Computed values

Compound; Symmetry; System; Method; Remark; Result; measured
NaCo2N2; P-3m1; -; r²SCAN; -; "mass per unit volume 5.15 g/cm³; cohesive energy 4.00 eV/atom; D(E_F) 0.473 per eV per atom"; -
Ti6Sn5; P63/mmc; -; r²SCAN; -; "mass per unit volume 6.90 g/cm³; energy relative to competing phases -13 meV/atom; cohesive energy 4.43 eV/atom; D(E_F) 0.65 per eV per atom"; -
ScKr2F7; P4mm; -; r²SCAN; -; computed energy gap 3.0 eV; -
Zr3MoN6; C2/m; -; r²SCAN; -; ΔH_f -1.1 eV/atom; -
Li2MgFeO4; C2221; -; r2SCAN+U; the magnetic order is undecided; net magnetization 0.5 μB/atom; -
LiCa2CuSeS2; R3m; -; r²SCAN; -; ΔH_f -1.7 eV/atom; -
Ni7Fe10O24; P3m1; -; r²SCAN; the magnetic order is undecided; net magnetization 0.2 μB/atom; -
MnIr2B; R3m; -; r²SCAN; -; "energy gain of noncollinear order over the lowest collinear state 0.0 meV per magnetic atom; non-collinear energy gain ΔE at fixed cell and atomic positions 0.0 meV per magnetic atom; stabilisation energy of non-coplanar magnetic order with respect to the lowest-energy planar or collinear order 0.0 meV per magnetic atom; E(trial's own order) − E(lowest order found, collinear or not) 0.0 meV per magnetic atom; net magnetic moment per magnetic atom with unconstrained spin directions 0.00 μ_B; magnetisation with non-collinear order allowed 0.00 T"; -
InV3O8; C2; -; HSE06; -; mean AM spin splitting at the HSE06 level 0.044 eV; -
Cs2CoFe2O6; Cm; -; HSE06; -; atomic volume 20 Å³ per atom; -
Fe2SiO5; I4_1/amd; -; r2SCAN+U; -; ΔH_f -2.2 eV/atom; -
CrVF7; C222_1; -; r2SCAN+U+rVV10; -; computed energy gap 1.4 eV; -
Cr3Rh5; Amm2; -; r²SCAN; -; "shear elastic modulus 111 GPa; tensile modulus 282 GPa"; -
V2MoO4; Cc; -; r2SCAN+U; -; bulk modulus K 195 GPa; -
FeBSe3; Pnnm; -; r2SCAN+rVV10; -; computed energy gap 0.0 eV; -
Al2WO6; Pbcn; start: r²SCAN; derived from DFT (r2SCAN); -; r²SCAN bandgap before the G₀W₀ correction 2.93 eV; -
Ti3CrN; Pm-3m; u: 5.8, double counting: fixed, bands: r2scan, kelvin: 600; r2SCAN+DMFT at 600 K with U = 5.8 eV and a fixed double counting; -; magnetic-ion contribution to the states at the poorer edge of the DMFT gap (0 if there is no gap or a wide band sets it) 0.00 %; -
Mn4NiSiB2; I4/mcm; -; r²SCAN; -; bulk modulus K 156 GPa; -
TaMoO5; C2/c; -; spin-polarised G0W0@HSE06 (with r2SCAN+U's spin-orbit coupling added); -; "energy separation between spin-up and spin-down conduction band minima from one-shot GW on HSE06 with spin-orbit interaction 0.30 eV; HSE06+G0W0 band gap with spin-orbit coupling 1.74 eV; HSE06+G0W0+SOC energy of the lowest empty d level relative to the conduction band minimum 0.00 eV"; -
β-Mg3As2; P-3m1; -; r²SCAN; -; net magnetization 0.0 μB/atom; -
Ti2Ni4P3; Pnma; -; r2SCAN+rVV10; -; atomic volume 12 Å³ per atom; -
SrGeO2; P4/n; -; r²SCAN; -; net magnetization 0.0 μB/atom; -
SbAsTe2Se; C2/m; -; r2SCAN+rVV10; -; "mass per unit volume 6.04 g/cm³; energy relative to competing phases 15 meV/atom; cohesive energy 2.82 eV/atom"; -
ordered Mg0.5Cd0.5As4; P-1; (100) facet; r2SCAN+rVV10; -; ionization potential (IP) 4.0 eV; -
AgSn4As3; P-43m; -; r2SCAN+rVV10; -; atomic volume 30 Å³ per atom; -
Ti3MoMn6Al2; P3m1; (01-13) facet; r²SCAN; -; surface formation energy 2.1 J/m2; -
Ba2VO4; I4/mmm; -; r²SCAN; -; "largest local moment 0.75 μ_B; magnetization 0.00 T; E(lowest non-FM order) − E(FM) -66 meV per magnetic atom"; -
CaCrO2; P4/mmm; -; r2SCAN+U; -; "mass per unit volume 4.25 g/cm³; energy relative to competing phases 92 meV/atom"; -
β-KrF2; -; -; r²SCAN; -; "mass per unit volume 3.32 g/cm³; energy relative to competing phases 10 meV/atom; cohesive energy 0.65 eV/atom"; KrF2 (solid): density = 3.22 g/cm³
NiCoSnO5; P-1; -; r2SCAN+U+rVV10; -; computed energy gap 0.5 eV; -
WNF; P4/nmm; -; r²SCAN; -; "mass per unit volume 8.38 g/cm³; energy relative to competing phases 168 meV/atom; cohesive energy 5.82 eV/atom; D(E_F) 0.18 per eV per atom"; -
LiCo3Ni4H2; P-3m1; (0001) facet; r²SCAN; -; surface formation energy 1.1 J/m2; -